According to HSE06 on r2SCAN geometries, a Ga atom (bonded to 4 O and 1 H; to 4 O without the defect; 1.94 Å from the defect) at an O vacancy with one H 4.1 Å away (charge +1; as H on metal; the missing O was bonded to 3 Ga; the metals nearest to the vacant site are Ga at 2.2 Å, Ga at 2.6 Å, Ga at 2.9 Å, Ga at 3.1 Å and Ga at 3.1 Å) in a-In-Ga-O (cation ratio In:Ga = 1:5) (remark: such values missed their lab check; a learned potential made the glass) has a ⁷¹Ga QCC (C_Q) of -21.5 MHz.